Task: estimate the SCAN+rVV10 result for the (010) Y2PdAuAl4 surface [Amm2, #38] (8.7 Å slab).
Answer: density of states within about 0.2 eV of the Fermi level 0.486 states/eV per atom

Task: estimate the SCAN result for Ta2CN [P-3m1, #164].
Answer: density of states within about 0.4 eV of the Fermi level 0.418 states/eV per atom